Task: estimate the DFT (r2SCAN) result for orthorhombic Ba₃Ga₅ (Cmcm, No. 63).
Answer: absorption of a small sphere in water (400 to 700 nm) 14 μm²/μm³ and absorption of a small sphere in water (700 to 1350 nm) 6.0 μm²/μm³